Calculated properties

When BaMg2BiSb (P3m1) (carriers: electrons) is calculated with PBEsol, with HSE06's band energies, the electron mobility along the highest-mobility axis (full matrix elements) is 140 cm²/(V s), the basal-plane electron mobility (tetragonal, trigonal or hexagonal crystal) is 140 cm²/(V s), the electron mobility along the c axis of a tetragonal, trigonal or hexagonal crystal is 37 cm²/(V s), the product of the electron mobility and the 3/2 power of the relative DOS effective mass is 140 cm²/(V s), the electron momentum scattering time is 21 fs and the magnitude of the Seebeck coefficient at an electron concentration of 10¹⁸ cm⁻³ in that model is 490 uV/K.

When Ag1 B1 S2 (I$\bar{4}$2d) (carriers: both) is calculated with PBEsol, with HSE06's band energies, the electron mobility along the highest-mobility axis (full matrix elements) is 320 cm²/(V s), the basal-plane electron mobility (tetragonal, trigonal or hexagonal crystal) is 260 cm²/(V s), the electron mobility along the c axis of a tetragonal, trigonal or hexagonal crystal is 320 cm²/(V s), the product of the electron mobility and the 3/2 power of the relative DOS effective mass is 61 cm²/(V s), the electron momentum scattering time is 59 fs and the magnitude of the Seebeck coefficient at an electron concentration of 10¹⁸ cm⁻³ in that model is 340 uV/K.

When ordered Ga$_{1.5}$Al$_{0.5}$O$_3$ (R3) (carriers: electrons) is calculated with PBEsol, with HSE06's band energies, the electron mobility along the highest-mobility axis (full matrix elements) is 340 cm²/(V s), the basal-plane electron mobility (tetragonal, trigonal or hexagonal crystal) is 340 cm²/(V s), the electron mobility along the c axis of a tetragonal, trigonal or hexagonal crystal is 300 cm²/(V s), the product of the electron mobility and the 3/2 power of the relative DOS effective mass is 54 cm²/(V s), the electron momentum scattering time is 57 fs and the magnitude of the Seebeck coefficient at an electron concentration of 10¹⁸ cm⁻³ in that model is 290 uV/K.

When B3 Na1 Si1 (Pnma) (carriers: electrons) is calculated with PBEsol, with HSE06's band energies, the electron mobility along the highest-mobility axis (full matrix elements) is 130 cm²/(V s), the product of the electron mobility and the 3/2 power of the relative DOS effective mass is 180 cm²/(V s), the electron momentum scattering time is 32 fs, the magnitude of the Seebeck coefficient at an electron concentration of 10¹⁸ cm⁻³ in that model is 480 uV/K, the acoustic phonon contribution to electron resistivity (to the nearest 5%) is 10 % and the HSE06 electron DOS effective mass is 1.55 m0.

We ran PBEsol, with HSE06's band energies on ordered Ge$_{0.125}$Si$_{0.875}$C (Pmm2) (carriers: both) and found that its electron mobility along the highest-mobility axis (full matrix elements) is 2100 cm²/(V s), its product of the electron mobility and the 3/2 power of the relative DOS effective mass is 760 cm²/(V s), its electron momentum scattering time is 330 fs, its magnitude of the Seebeck coefficient at an electron concentration of 10¹⁸ cm⁻³ in that model is 390 uV/K, its acoustic phonon contribution to electron resistivity (to the nearest 5%) is 25 % and its HSE06 electron DOS effective mass is 0.55 m0.

We ran PBEsol, with HSE06's band energies on Be1 Se3 Zn2 (Cmc2$_1$) (carriers: electrons) and found that its electron mobility along the highest-mobility axis (full matrix elements) is 630 cm²/(V s), its product of the electron mobility and the 3/2 power of the relative DOS effective mass is 45 cm²/(V s), its electron momentum scattering time is 64 fs, its magnitude of the Seebeck coefficient at an electron concentration of 10¹⁸ cm⁻³ in that model is 240 uV/K, its acoustic phonon contribution to electron resistivity (to the nearest 5%) is 0.00 % and its HSE06 electron DOS effective mass is 0.18 m0.

We ran PBEsol, with HSE06's band energies on Be1 Hg1 Se2 (I$\bar{4}$2d) (carriers: electrons) and found that its electron mobility along the highest-mobility axis (full matrix elements) is 470 cm²/(V s), its basal-plane electron mobility (tetragonal, trigonal or hexagonal crystal) is 470 cm²/(V s), its electron mobility along the c axis of a tetragonal, trigonal or hexagonal crystal is 320 cm²/(V s), its product of the electron mobility and the 3/2 power of the relative DOS effective mass is 27 cm²/(V s), its electron momentum scattering time is 41 fs and its magnitude of the Seebeck coefficient at an electron concentration of 10¹⁸ cm⁻³ in that model is 250 uV/K.

We ran PBEsol, with HSE06's band energies on marcasite-type OsAs$_2$ (carriers: electrons) and found that its electron mobility along the highest-mobility axis (full matrix elements) is 120 cm²/(V s), its product of the electron mobility and the 3/2 power of the relative DOS effective mass is 140 cm²/(V s), its electron momentum scattering time is 37 fs, its magnitude of the Seebeck coefficient at an electron concentration of 10¹⁸ cm⁻³ in that model is 490 uV/K, its acoustic phonon contribution to electron resistivity (to the nearest 5%) is 5 % and its HSE06 electron DOS effective mass is 1.40 m0.

When α-titanium nitride bromide (carriers: electrons) is calculated with PBEsol, with HSE06's band energies, the electron mobility along the highest-mobility axis (full matrix elements) is 110 cm²/(V s), the product of the electron mobility and the 3/2 power of the relative DOS effective mass is 120 cm²/(V s), the electron momentum scattering time is 21 fs, the magnitude of the Seebeck coefficient at an electron concentration of 10¹⁸ cm⁻³ in that model is 450 uV/K, the acoustic phonon contribution to electron resistivity (to the nearest 5%) is 0.00 % and the HSE06 electron DOS effective mass is 1.41 m0.

We ran PBEsol, with HSE06's band energies on B8 barium oxide (carriers: electrons) and found that its electron mobility along the highest-mobility axis (full matrix elements) is 40 cm²/(V s), its basal-plane electron mobility (tetragonal, trigonal or hexagonal crystal) is 35 cm²/(V s), its electron mobility along the c axis of a tetragonal, trigonal or hexagonal crystal is 40 cm²/(V s), its product of the electron mobility and the 3/2 power of the relative DOS effective mass is 51 cm²/(V s), its electron momentum scattering time is 12 fs and its magnitude of the Seebeck coefficient at an electron concentration of 10¹⁸ cm⁻³ in that model is 470 uV/K.

We ran PBEsol, with HSE06's band energies on B1 Be2 Cu1 Se4 (I$\bar{4}$2m) (carriers: electrons) and found that its electron mobility along the highest-mobility axis (full matrix elements) is 500 cm²/(V s), its basal-plane electron mobility (tetragonal, trigonal or hexagonal crystal) is 500 cm²/(V s), its electron mobility along the c axis of a tetragonal, trigonal or hexagonal crystal is 210 cm²/(V s), its product of the electron mobility and the 3/2 power of the relative DOS effective mass is 180 cm²/(V s), its electron momentum scattering time is 110 fs and its magnitude of the Seebeck coefficient at an electron concentration of 10¹⁸ cm⁻³ in that model is 380 uV/K.